We ran r2SCAN on CsNa4Ag3F12 [Im-3, No. 204] and found that its site moments (Ag) is 0.37 μB and its site moments (F) is 0.07 μB.
When MnNi6Al [P4/mmm] is calculated with r2SCAN, the site moments (Mn) is 3.53 μB and the site moments (Al) is -0.04 μB.
When SrFeOsO6 [P312, No. 149] is calculated with r2SCAN+U, the site moments (Fe) is 3.93 μB, the site moments (Os) is -0.42 μB and the site moments (O) is 0.07 μB.
When Sc6Sn2C [Fm-3m, No. 225] is calculated with r2SCAN, the site moments (Sc) is 0.21 μB, the site moments (Sn) is -0.05 μB and the site moments (C) is -0.09 μB.
We ran r2SCAN+rVV10 on MnAuTe4 [P2/m, No. 10] and found that its site moments (Mn) is 4.08 μB.
When Hf2Cr3Mn [C2/m, No. 12] is calculated with r2SCAN, the site moments (Hf) is -0.04 μB and the site moments (Mn) is 2.91 μB.
We ran r2SCAN+rVV10 on C12H36Cl3CrO6S6 [R-3, No. 148] and found that its site moments (Cr) is 2.43 μB.
We ran r2SCAN+rVV10 on K2MnU2S6 [C2/m, No. 12] and found that its site moments (Mn) is 4.38 μB and its site moments (U) is 1.96 μB.
When EuNb2V2O11 [R-3m, No. 166] is calculated with r2SCAN, the site moments (Eu) is 6.57 μB, the site moments (Nb) is 0.04 μB and the site moments (V) is 0.03 μB.
We ran r2SCAN on La2CrPd3As4 [P-4m2, No. 115] and found that its site moments (La) is 0.06 μB and its site moments (Cr) is 3.49 μB.
We ran r2SCAN on Gd2Ni2Cu [Immm, No. 71] and found that its site moments (Gd) is 7.14 μB and its site moments (Ni) is -0.11 μB.
We ran r2SCAN on TaMnPd6 [P4/mmm, No. 123] and found that its site moments (Mn) is 4.28 μB.
When BaCuBe2F8 [C2/m] is calculated with r2SCAN+U, the site moments (Cu) is 0.83 μB.
When Sr2NiV11O22 [Pm, No. 6] is calculated with r2SCAN+U, the site moments (Ni) is -1.61 μB.
When Mn3CoRu2As3 [Amm2, No. 38] is calculated with r2SCAN, the site moments (Co) is -0.08 μB and the site moments (Ru) is 0.15 μB.
When In3PuBr6 [P2_1/c, No. 14] is calculated with r2SCAN+U, the site moments (Pu) is 4.81 μB.
When Co5RhS8 [F-43m] is calculated with r2SCAN, the site moments (Rh) is -0.68 μB.
When C18H10Ca2CuO14 [P-1, No. 2] is calculated with r2SCAN+rVV10, the site moments (Cu) is 0.67 μB.
We ran r2SCAN+U on SrMnCr2O8 [P-3m1, No. 164] and found that its site moments (Mn) is 4.09 μB and its site moments (Cr) is 0.15 μB.
When LaYGe2 [Pmc2_1, No. 26] is calculated with r2SCAN, the site moments (La) is 0.04 μB and the site moments (Y) is 0.05 μB.
When Cs4UBr7 [C2/m, No. 12] is calculated with r2SCAN+U, the site moments (U) is 2.76 μB.
We ran r2SCAN+U on KPuO(PO4) [C2/c, No. 15] and found that its site moments (Pu) is 3.46 μB.
When Cs2CeTa2O7 [C2/m] is calculated with r2SCAN+U, the site moments (Ce) is 1.11 μB.
When Y5PtSb2 [Pnma, No. 62] is calculated with r2SCAN+rVV10, the site moments (Pt) is 0.03 μB.